Simulation summary

| crystal | system | theory | remark | result |
|---|---|---|---|---|
| perovskite SrTiO3 with 1 Ba for Sr in 4 formula units | (001) film clamped to the lattice of SrMoO3, space group Pmm2, pseudocubic axes a ≤ b | r2SCAN+rVV10 | not checked against measurements; for one orientation of the dopants; the cell is polar, so this may be a frozen ferroelectric's response; omits the quantum motion that keeps real SrTiO3 non-polar; includes local shifts around the defects | polarization P from ionic displacements and formal charges 19.6 μC cm⁻² |
| α-cristobalite SiO2(101) with an F coverage of 4.9 nm⁻² | ligand transfer F* + BBr3 → Br* + BFBr2, which hands Br to a top Si atom (originally bonded to 3 O and 1 F), 1.63 nm² surface cell | ωB97M-V//r2SCAN+rVV10 | r2SCAN+rVV10 missed its lab check on barriers | activation energy from the adsorbed state 1.42 eV; transition-state energy relative to the separated reactants 1.02 eV; transition-state energy relative to the adsorbed products 1.53 eV; largest cumulative energy rise from any state to a later one on the reaction and desorption pathway 1.42 eV |